MACE-MPA-0 (machine-learned potential) predicts that Ag<sub>2</sub>BaSi (No. 160) has a lowest optical phonon frequency at Γ (imaginary shown as negative) of 58.47 cm^-1.
PET-OMat-S (machine-learned potential) predicts that PdNiAg<sub>2</sub>Cs<sub>2</sub>Se<sub>4</sub> (No. 25) has a lowest optical phonon frequency at Γ (imaginary shown as negative) of -47.25 cm^-1.
PET-OMat-S (machine-learned potential) gives Cd<sub>12</sub>MgGd<sub>3</sub> (No. 187) a lowest optical phonon frequency at Γ (imaginary shown as negative) of 29.75 cm^-1.
DFT-LDA gives AgHf2N3 (P-3m1) a lowest optical phonon frequency at Γ (imaginary shown as negative) of -61.21 cm^-1.
HSE06 hybrid DFT gives Ti2WP2 (P4/mbm) a lowest optical phonon frequency at Γ (imaginary shown as negative) of 129.3 cm^-1.
MACE-MPA-0 (machine-learned potential) predicts that NaSr3Ta2O9 (P-3m1) has a lowest optical phonon frequency at Γ (imaginary shown as negative) of -152.5 cm^-1.
PET-OMat-S (machine-learned potential) gives Ni<sub>7</sub>PtSi<sub>8</sub> (No. 8) a lowest optical phonon frequency at Γ (imaginary shown as negative) of 78.67 cm^-1.
PET-OMat-S (machine-learned potential) gives ordered Hf<sub>0.8</sub>Zr<sub>0.2</sub>Mn (No. 123) a lowest optical phonon frequency at Γ (imaginary shown as negative) of 38.06 cm^-1.
rev-vdW-DF2 predicts that carbon dioxide phase III (at 6 gigapascals) has a lowest optical phonon frequency at Γ (imaginary shown as negative) of 105.8 cm^-1.
HSE06 hybrid DFT predicts that AlPt<sub>6</sub>Zr (No. 123) has a lowest optical phonon frequency at Γ (imaginary shown as negative) of 84.08 cm^-1.
SevenNet-0 (machine-learned potential) gives Ge<sub>3</sub>Nb<sub>3</sub>N<sub>4</sub>O<sub>6</sub> (No. 38) a lowest optical phonon frequency at Γ (imaginary shown as negative) of 69.81 cm^-1.
SevenNet-l3i5 (machine-learned potential) gives GaRhZr (No. 62) a lowest optical phonon frequency at Γ (imaginary shown as negative) of 62.15 cm^-1.
DFT (PBEsol) gives Sn<sub>2</sub>NiCu<sub>3</sub>Au<sub>2</sub> (No. 38) a lowest optical phonon frequency at Γ (imaginary shown as negative) of 38.43 cm^-1.
r²SCAN+D3(BJ) predicts that C18H12N2S2 (P-1) has a lowest optical phonon frequency at Γ (imaginary shown as negative) of 45.15 cm^-1.
rVV10 predicts that HfPt2Se3Te3 (P3m1) has a lowest optical phonon frequency at Γ (imaginary shown as negative) of 22.03 cm^-1.
PET-OMAD-S (machine-learned potential) predicts that In<sub>2</sub>CaGeCl<sub>6</sub> (No. 146) has a lowest optical phonon frequency at Γ (imaginary shown as negative) of 41.04 cm^-1.
DFT (PBEsol) predicts that AlAgCu<sub>4</sub> (No. 12) has a lowest optical phonon frequency at Γ (imaginary shown as negative) of 109.4 cm^-1.
PET-OMat-S (machine-learned potential) gives GaZn<sub>2</sub>AuSr (No. 107) a lowest optical phonon frequency at Γ (imaginary shown as negative) of 58.11 cm^-1.
SevenNet-l3i5 (machine-learned potential) predicts that Mg6GaAl (P4/mmm) has a lowest optical phonon frequency at Γ (imaginary shown as negative) of 78.01 cm^-1.
MACE-MPA-0 (machine-learned potential) predicts that AlInSrSe<sub>4</sub> (No. 125) has a lowest optical phonon frequency at Γ (imaginary shown as negative) of 40.67 cm^-1.
PET-OMAD-S (machine-learned potential) gives ordered Ga<sub>0.75</sub>Al<sub>0.25</sub>P<sub>0.625</sub>Sb<sub>0.375</sub> (No. 160) a lowest optical phonon frequency at Γ (imaginary shown as negative) of 29.32 cm^-1.
PET-OMat-S (machine-learned potential) predicts that PtTi<sub>4</sub>Hf<sub>2</sub>Sb (No. 6) has a lowest optical phonon frequency at Γ (imaginary shown as negative) of 82.66 cm^-1.
r2SCAN meta-GGA gives niobium arsenide (No. 109) a lowest optical phonon frequency at Γ (imaginary shown as negative) of 148.7 cm^-1.
PET-OMat-S (machine-learned potential) gives ordered Sr<sub>0.5</sub>Ca<sub>0.5</sub>NiO<sub>2</sub> (No. 139) a lowest optical phonon frequency at Γ (imaginary shown as negative) of -134.1 cm^-1.